Calculated properties

gas-phase dissociative electron attachment e⁻ + Mo(O)EtCl → MoEtCl⁻ (rearranged) + O | ωB97M-V//ωB97X-D3(BJ) (remark: not checked against measurements; a ground state's spin is unsure) | 0 K thermochemical limit for the reaction: 5.19 eV
bare Al(111) surface, O atom (bonded to C) of intact adsorbed CO, θ = 0.91 nm⁻² | RPBE ΔSCF on r2SCAN+rVV10 geometries (remark: not checked against measurements) | O 1s CLS vs. C-bonded O in gas-phase CO (WF of the adsorbate-free surface added): -5.98 eV
amorphous gallium zinc oxide with an atomic Ga:Zn ratio of 2:1, H atom (neighbours Zn at 1.77 Å (which has 4 O), Ga at 1.95 Å (4 O); nearest O at 2.10 and 2.25 Å) with the most spin in its sphere at an O vacancy holding two H (charge +1; as two H on metals; the missing O was bonded to 2 Ga and 2 Zn; nearest metals Ga at 2.2 Å, Zn at 2.4 Å, Ga at 2.4 Å, Zn at 2.6 Å and Ga at 3.6 Å) | LAK on r2SCAN geometries (remark: a learned potential made the glass; this form is never the stable one in HSE06) | local s spin magnetization inside the PAW sphere: 0.222 electrons
gas-phase reaction TaCl4(NHiPr) → TaCl4 + NHiPr | r2SCAN-D4//PBE0-D3(BJ) (remark: not checked against measurements) | bond dissociation energy at 298 K (as an enthalpy): 326.8 kJ mol⁻¹
rock-salt TiC (Fm-3m, #225), Ga_{Ti} defect | GGA-PBEsol (remark: not checked against measurements) | one third of the trace of the isotropic elastic dipole tensor, Tr(P)/3 (positive if the defect expands the lattice): 2.5 eV
gaseous RhCl2(OH), name: dichloro(hydroxo)rhodium | ωB97M-V//ωB97X-D3(BJ) (remark: a ground state's spin is unsure) | ground-state spin multiplicity (2S + 1): 1
a-HfO2 (6.7 OH/nm²), tetrakis(dimethylamido)hafnium adsorbed on a full inhibitor layer of bis(dimethylamino)dimethylsilane (bound by SiMe2(NMe2)2 + H* → SiC4H12N* + C2H7N; 1.7 per nm²), surface cell area 1.19 nm², p = 10 Pa | transition-state theory on ωB97M-V//r2SCAN+rVV10 (remark: not checked against measurements; one patch of a glass that a learned potential made; with estimated vibrations) | log10 of the fractional coverage of physisorbed or chemisorbed intact molecules in equilibrium with the gas at 250 °C, not counting reactions: -6.0
wurtzite CdSe, P_{Se} defect | DD-RSH-CAM (remark: a charge may not be stable; a lower state may be missing; a further charge may be stable; this method missed its lab check) | most positive stable charge state: 5 e
zinc-blende InAs (F-43m, #216), H_{As} defect, relaxed off-site H, interstitial–vacancy-like configuration, defect charge +2 | HSE | on-site IFC of H (softest axis): 1.3 eV/Å² | H self-force constant in the principal direction of intermediate stiffness: 1.6 eV/Å² | maximum principal value of the onsite force-constant tensor Φii of the hydrogen atom: 2.0 eV/Å²
Al2Ca (Fd-3m, #227), Ca-rich by 0.2 at.% | RPBE + transition-state theory with r2SCAN vibrations (remark: the same calculation in r2SCAN missed its lab check on diffusion in compounds; a lower path may exist) | Ea of the net-transport (non-tracer) diffusivity of Ca at 300 °C: 1.33 eV | log₁₀ of the Ca diffusivity for net mass transport (not the tracer diffusivity) in cm²/s at 100 °C: -22.9 | log₁₀ of the Ca diffusivity for net mass transport (not the tracer diffusivity) in cm²/s at 300 °C: -16.7 | log₁₀ of the Ca diffusivity for net mass transport (not the tracer diffusivity) in cm²/s at 400 °C: -14.9
gas-phase reaction PH2(NEt2) → PH3 + EtN=CHMe | CCSD(T)//PBE0-D3(BJ) (remark: not checked against measurements) | Δ‡H at 298 K (one step): 321.6 kJ mol⁻¹
Hf0.5Zr0.5O2 (polar orthorhombic Pca2₁) doped with Eu on 6.25% of the cation sublattice and charge-balanced by vacancies on 1.56% of O sites, cell and ions relaxed to zero stress, single Hf15Zr15Eu2O63 SQS cell, single-domain state, 1 along the long axis, 3 along P measured from the fluorite phase | HSE (remark: not checked against measurements) | elastic modulus C44: 88 GPa | elastic modulus C55: 74 GPa | elastic modulus C66: 112 GPa